Simulation summary

r2SCAN meta-GGA gives intermetallic FrTlPb (space group No. 8) an average volume per atom of 46 A^3/atom. r2SCAN meta-GGA gives Li2YPuS4 (lithium yttrium plutonium sulfide) (space group No. 10) an average volume per atom of 21 A^3/atom. r2SCAN meta-GGA predicts that intermetallic MgHf3Pd12 (space group No. 123) has an average volume per atom of 16 A^3/atom. r2SCAN+U gives Sr6Fe5O15 (space group P1) an average volume per atom of 13 A^3/atom. r2SCAN+rVV10 predicts that Na2PbPaCl8 (sodium lead protactinium chloride) (space group No. 10) has an average volume per atom of 29 A^3/atom. r2SCAN meta-GGA gives intermetallic LaMg6Ag6 (space group No. 71) an average volume per atom of 20 A^3/atom. r2SCAN meta-GGA gives Zr5Al2Te2 (zirconium aluminum telluride) (space group No. 64) an average volume per atom of 22 A^3/atom. r2SCAN meta-GGA predicts that intermetallic Hf2IrCu (space group No. 123) has an average volume per atom of 17 A^3/atom. r2SCAN+U gives YCo2CmO6 (space group No. 26) an average volume per atom of 11 A^3/atom. r2SCAN+U+rVV10 predicts that NiTc2O8 (space group C2/m) has an average volume per atom of 15 A^3/atom. r2SCAN meta-GGA gives YBi2TaO8 (space group Cmmm) an average volume per atom of 14 A^3/atom. r2SCAN+U predicts that Tl2InMoF6 (thallium indium molybdenum fluoride) (space group No. 59) has an average volume per atom of 20 A^3/atom. r2SCAN meta-GGA predicts that La5Ni2As (lanthanum nickel arsenide) (space group No. 140) has an average volume per atom of 27 A^3/atom. r2SCAN+rVV10 predicts that Tl2HoErSe4 (space group P2/m) has an average volume per atom of 28 A^3/atom. r2SCAN meta-GGA predicts that Ca2YTcO6 (calcium yttrium technetium oxide) (space group No. 14) has an average volume per atom of 13 A^3/atom. r2SCAN meta-GGA predicts that NaHI2O6 (space group C2/c) has an average volume per atom of 16 A^3/atom.